compound; system; functional; remark; result
(0001)-oriented β-Si3N4 with 6.0 NH2 and 6.0 NH surface species per nm²; "band of the wag of NH2 bonded to Hf and Si (the 3rd highest in wavenumber of 3 such; one mode per cell) at the reacting site after the step N-H* + HfCl4 → N-HfCl3* + HCl, computational cell 1.5 nm² in area"; PBEsol; "not checked against measurements; the product may have lower forms; less sure, as it couples to atoms that were held; rough, from few k-points"; IR band intensity per simulation cell (sum over both field directions parallel to the surface) 110 km/mol
α-cristobalite SiO2(101) with 4.9 single silanols per nm²; "band of the torsion of OH bonded to Si (mixed with the Si-O stretch of OH bonded to Hf and Si; one mode per cell) at the reacting site after the step O-Hf(OMe)3* → O-HfH(OMe)2* + H2C=O (earlier: Hf(OMe)4 monomer binds at O-H and loses OMe as MeOH), 1.6 nm² cell"; r2SCAN+rVV10; "not checked against measurements; the product may have lower forms"; IR intensity per cell with the field normal to the surface 0.9 km/mol
otherwise H-covered Si(001)-2×1; "band of the Si-H stretch of SiH3 bonded to Si (mixed with the Si-H stretch of SiH3 bonded to C; one mode per cell) at the reacting site after the step Si2H6(g) → SiH3* + SiH3* (at the two atoms of one dimer (bare Si and bare C)), 2.4 nm² cell"; PBEsol; "not checked against measurements; the product may have lower forms; rough, from few k-points"; IR band intensity per simulation cell (sum over both field directions parallel to the surface) 50 km/mol
GaN(10-10) passivated with one NH2 group on every outermost Ga and one H atom on every outermost N; band of the symmetric N-H stretch of weakly hydrogen-bonded NH2 bonded to Ga and Hf (one mode per cell) at the reacting site after the step N-H* + HfCl4 → N-HfCl3* + HCl, computational cell 1.0 nm² in area; PBEsol; "not checked against measurements; the product may have lower forms; rough, from few k-points"; IR band intensity per simulation cell (sum over both field directions parallel to the surface) 11 km/mol
hydroxylated α-Al2O3(0001) surface with 15.3 bridging OH groups per nm²; "band of the O-H stretch of OH bonded to two Al (the lower in wavenumber of 2 such; one mode per cell) at the reacting site before the step O-H* + SiPh(OMe)3 → O-SiPh(OMe)2* + MeOH, computational cell 1.4 nm² in area"; r2SCAN+rVV10; not checked against measurements; IR intensity per cell with the field normal to the surface 7.1 km/mol
bare Mo(110) surface; "band of the antisymmetric stretch of H bonded to Mo and Si (mixed with the symmetric stretch of H bonded to Mo and Si; the higher in wavenumber of 2 such; one mode per cell) at the reacting site before the step SiH2Cl* → SiH2* + Cl* (earlier: SiH2Cl2 dissociates at its bond to Cl), computational cell 1.1 nm² in area"; PBEsol; not checked against measurements; IR intensity per cell with the field normal to the surface 2.5 km/mol
bare Ru(0001) surface; "band of the in-plane vibration of H bonded to three Ru (the higher in wavenumber of 2 such; one mode per cell) at the reacting site before the step NMe2* + H* → HNMe2 (earlier: HNMe2 dissociates at a bond to H), computational cell 1.0 nm² in area"; PBEsol; not checked against measurements; IR intensity per cell with the field normal to the surface 0.2 km/mol
amorphous HfO2 with 6.7 OH per nm²; "band of the symmetric Mo-O stretch of O bonded to Hf and Mo (mixed with the bend of OH bonded to two Hf; 2 modes per cell) at the reacting site after the step O-H* + MoO2Cl2 → O-MoO2Cl* + HCl, 1.2 nm² cell"; PBEsol; "not checked against measurements; one small patch, and a learned potential made the glass; the product may have lower forms; rough, from few k-points"; IR band intensity per simulation cell (sum over both field directions parallel to the surface) 380 km/mol
clean Ge(001)-2×1; band of the scissor of BH2 bonded to two Ge (one mode per cell) at the reacting site after the step BH3(g) → BH2* + H* (at the two atoms of one dimer (bare Ge and bare Ge)), 2.6 nm² cell; PBEsol; "not checked against measurements; other bonds also changed, which the equation doesn't show; the product may have lower forms; rough, from few k-points"; IR band intensity per simulation cell (sum over both field directions parallel to the surface) 86 km/mol
hydroxylated monoclinic ZrO2(-111), with 4.5 bridging OH per nm²; "band of the Zr-O stretch of O bonded to Mo and three Zr (mixed with the Mo-O stretch of O bonded to Mo and three Zr; Zr-O stretch of O bonded to Mo and Zr; one mode per cell) at the reacting site after the step O-H* + MoO2Cl2 → O-MoO2Cl* + HCl, 1.3 nm² cell"; PBEsol; "not checked against measurements; the product may have lower forms; less sure, as it couples to atoms that were held; rough, from few k-points"; IR band intensity per simulation cell (sum over both field directions parallel to the surface) 85 km/mol
amorphous InGaZnO4 with a surface OH density of 6.9 nm⁻²; "band of the rock of CH3 bonded to N (the 2nd highest in wavenumber of 4 such; one mode per cell) at the reacting site before the step O-H* + O-SiMe2(NMe2)* → (O)2SiMe2* + HNMe2 (earlier: SiMe2(NMe2)2 binds at O-H and loses NMe2 as HNMe2), computational cell 1.2 nm² in area"; rev-vdW-DF2; "not checked against measurements; one small patch, and a learned potential made the glass"; IR intensity per cell with the field normal to the surface 3.4 km/mol
bare bixbyite In2O3(111); "band of the skeletal bend at Mo bonded to Cl and three O (mixed with the skeletal bend at In bonded to six O; one mode per cell) at the reacting site after the step MoO2Cl2 → MoO2Cl* + Cl*, 1.8 nm² cell"; r2SCAN+rVV10; "not checked against measurements; other bonds also changed, which the equation doesn't show; noisy force constants; the product may have lower forms"; IR intensity per cell with the field normal to the surface 0.0 km/mol